Calculated properties

## Sc2TiN3 (P-3m1), spin-orbit: if heavy
phonons alone in r²SCAN, at 300 K results
ρ$_{ph}$(300 K): 22.67 μΩ cm
r2SCAN electron mean free path at 300 K, including any spin-orbit correction: 7.3 nm

## ordered Hf$_{0.25}$Zr$_{0.75}$N (R$\bar{3}$m, #166), spin-orbit: if heavy
the Boltzmann equation for a metal (on r²SCAN's electron-phonon coupling, with PBEsol's spin-orbit correction) results
ρ$_{ph}$(300 K): 17.46 μΩ cm
electrical resistivity due to phonon scattering at 300 K in the direction of highest conductivity (r²SCAN plus any spin-orbit coupling correction): 16.77 μΩ cm
resistivity anisotropy ρ$_{max}$/ρ$_{min}$ (r2SCAN, with any spin-orbit correction): 1.14
r2SCAN electron mean free path at 300 K, including any spin-orbit correction: 4.6 nm
Drude momentum relaxation time of electrons at 300 K in r2SCAN, with any spin-orbit coupling correction included: 4.4 fs
electrical resistivity of a square nanowire 8 nm wide at 300 K (r2SCAN, with any SOC correction): 25.6 μΩ cm

## HfZr2N (C2221), spin-orbit: if heavy
the Boltzmann equation for a metal (on r²SCAN's electron-phonon coupling, with PBEsol's spin-orbit correction) results
ρ$_{ph}$(300 K): 67.83 μΩ cm
electrical resistivity due to phonon scattering at 300 K in the direction of highest conductivity (r²SCAN plus any spin-orbit coupling correction): 47.27 μΩ cm
resistivity anisotropy ρ$_{max}$/ρ$_{min}$ (r2SCAN, with any spin-orbit correction): 2.01
r2SCAN electron mean free path at 300 K, including any spin-orbit correction: 6.0 nm
Drude momentum relaxation time of electrons at 300 K in r2SCAN, with any spin-orbit coupling correction included: 16.4 fs
electrical resistivity of a square nanowire 8 nm wide at 300 K (r2SCAN, with any SOC correction): 71.0 μΩ cm

## Nb$_{3}$Mo$_{2}$Ru (P$\bar{3}$m1, #164), spin-orbit: if heavy
phonons alone in r²SCAN, at 300 K results
ρ$_{ph}$(300 K): 10.16 μΩ cm
r2SCAN electron mean free path at 300 K, including any spin-orbit correction: 10.7 nm